hydroxylated monoclinic HfO2(-111), with 2.3 terminal OH, 2.3 bridging OH and 2.3 H2O per nm², surface O atom (bonded to H and 2 Hf; donating an H bond to O; 1.0 Å below the surface's top heavy atom; one of 3 alike) | r2SCAN on r2SCAN+rVV10 geometries | Bader charge of O (ground state): -1.34 e | Bader charge of O (with the core hole, counting its charge): -0.87 e
bare amorphous InGaZnO4 substrate, surface O atom (bonded to 2 Si of the adsorbate; 0.7 Å above the adsorbate-free surface's top heavy atom) beside reacted Si2H6 (split into H3OSi (with O from the slab, with no bond to the surface) and SiH3 (on O)), adsorbed at a surface density of 0.86 × 10¹⁴ per cm² | r2SCAN on r2SCAN+rVV10 geometries (remark: one small patch, and a learned potential made the glass; other products may be lower) | Bader charge of O (ground state): -1.64 e | Bader charge of O (with the core hole, counting its charge): -0.93 e
α-cristobalite SiO2(101) with OSiMe3 and OH coverages of 2.4 and 2.4 nm⁻², O atom (in O2; bonded to O, and to C of the surface; accepting an H bond from O) of reacted O2 (turned into CH3O2 (with CH3 from the slab, on Si)), adsorbed at a surface density of 0.61 × 10¹⁴ per cm² | r2SCAN on r2SCAN+rVV10 geometries (remark: one of several forms of this termination; other products may be lower; less sure, as electrons probably drifted into a level that the hole pulls down) | Bader charge of O (with the core hole, counting its charge): -0.36 e | adsorbate's gain of Bader electrons with the core hole (which overstates the charge transfer): 0.47
fluorinated α-Al2O3(1-102), with 8.2 terminal F and 8.2 bridging F per nm², surface O atom (bonded to 4 Al; 2.4 Å below the surface's top heavy atom; one of 10 alike) | r2SCAN on r2SCAN+rVV10 geometries (remark: the surface is metastable, as it has a lower form) | Bader charge of O (ground state): -1.67 e | Bader charge of O (with the core hole, counting its charge): -0.95 e
monoclinic gallium oxide, O vacancy adjacent to a C atom occupying an O lattice site, charge +2, on the O site with 4 Ga at 1.87 to 2.08 Å and the O site with 3 Ga at 1.84 to 1.94 Å, atom: O with 1 C at 1.57 Å and 2 Ga at 1.94 to 1.96 Å, 1.6 Å from the defect | r²SCAN | Bader charge of O (ground state): -1.17 e | change in the Bader charge of O (from the perfect crystal): 0.13 e
bare monoclinic-phase ZrO2 (-111) substrate, O atom (in HO2; bonded to O, and to 2 Zr of the surface) of reacted H2O2 (split into HO2 (on Zr) and H (on O)), adsorbed at a surface density of 0.75 × 10¹⁴ per cm² | r2SCAN on r2SCAN+rVV10 geometries (remark: other products may be lower; less sure, as electrons probably drifted into a level that the hole pulls down) | Bader charge of O (with the core hole, counting its charge): -0.34 e | adsorbate's gain of Bader electrons with the core hole (which overstates the charge transfer): 0.41
fluorinated anatase TiO2(001), with 4.7 terminal F per nm², surface O atom (bonded to 2 Ti; 0.9 Å below the surface's top heavy atom; one of 6 alike) | r2SCAN on r2SCAN+rVV10 geometries (remark: the real surface's full reconstruction is left out) | Bader charge of O (ground state): -1.07 e | Bader charge of O (with the core hole, counting its charge): -0.68 e
clean (100) surface of silicon with p(2×2) ordering of buckled dimers, O atom (bonded to C and Si; one of 3 alike) of intact adsorbed Si(OEt)4, adsorbed at a surface density of 0.85 × 10¹⁴ per cm² | r2SCAN on r2SCAN+rVV10 geometries (remark: at best metastable, as a reacted form is lower) | Bader charge of O (ground state): -1.39 e | Bader charge of O (with the core hole, counting its charge): -0.78 e | adsorbate's gain of Bader electrons with the core hole (which overstates the charge transfer): 0.14 | range of the initial-state O 1s shifts over the like atoms (highest less lowest): 0.06 eV